Formula  Symmetry  Case  Theory  Remark  Result
Mo2W7  P-3m1  -  DFT (PBEsol)  -  mean atomic volume 16 Å³ per atom
ordered Sn0.1Ge0.3Si0.6  I-4m2  -3% [110] uniaxial strain  DFT (PBEsol)  -  softest optical mode frequency at q = 0 (negative if unstable) 61.08 cm⁻¹
ordered Cs1.5Rb0.5Se  P-4m2  -  DFT (r2SCAN)  -  mean atomic volume 49 Å³ per atom
S3Se3SnZr2  P3m1  -  MACE-MPA-0+D3(BJ) (machine-learned potential)  -  arithmetic mean of the Voigt and Reuss shear moduli 23.54 GPa; Young's modulus E in the Hill approximation 59.03 GPa; stiffness matrix element C11 123.9 GPa; stiffness matrix element C12 31.08 GPa; stiffness matrix element C13 8.81 GPa; stiffness matrix element C33 52.88 GPa
BeZn3S2Se2  Cmm2  -  DFT (r2SCAN)  -  softest optical mode frequency at q = 0 (negative if unstable) 83.10 cm⁻¹; one-third of the trace of the high-frequency dielectric tensor 5.744; long-wavelength refractive index n∞ averaged over polarisation directions 2.397
Au3MgMn2  P4/mmm  -  DFT (PBEsol)  not the ground state  net magnetic moment μ 1.4 μ_B/atom
ClN3  Cmc21  P = 2 GPa  rVV10  without LO-TO splitting  highest-frequency Γ mode without LO–TO splitting 2080 cm⁻¹
C2NbV  P-6m2  in the TaNbC2 lattice  DFT (r2SCAN)  -  calculated bandgap 0.0 eV
GeSc2Se  P63/mmc  in the Sc2GeTe lattice  r2SCAN+SOC  -  density of electronic states g(E) within roughly 0.2 eV on either side of the Fermi level 0.131 states/eV per atom
Pd9InSb2  P-3m1  +6.75% shear strain between [0001] and [1-100]  MS-B86bl  -  density of electronic states g(E) within roughly 0.4 eV on either side of the Fermi level 0.396 states/eV per atom; E(ε) − E(0) 10.93 meV per atom; shear stress component 3.044 GPa
Ag2Bi2SeTe3  C2/m  -  MACE-MPA-0 (machine-learned potential)  -  arithmetic mean of the Voigt and Reuss shear moduli 13.63 GPa; Young's modulus E in the Hill approximation 36.10 GPa; Poisson's ratio from the Hill-averaged bulk and shear moduli 0.325; polycrystalline P-wave velocity 2.599 km/s; transverse sound velocity vt of the polycrystalline aggregate 1.324 km/s; Debye temperature ΘD from the average sound velocity 143.4 K
Cu3ScY2  P4/mmm  -  PET-OMAD-S (machine-learned potential)  -  mean atomic volume 19 Å³ per atom
Br2CdCl2Cs2  I4/mmm  -  WC  -  B0 17 GPa
Ag2BaSSiTe3  Cm  -  DFT (PBEsol)  -  E_f -0.6 eV atom⁻¹
NbSi4Ti4V  P4/m  -  rMS-RPBEl  -  mean atomic volume 15 Å³ per atom
Cs2TeF4Cl2  I4/mmm  -  DFT (r2SCAN)  without LO-TO splitting  highest-frequency Γ mode without LO–TO splitting 485 cm⁻¹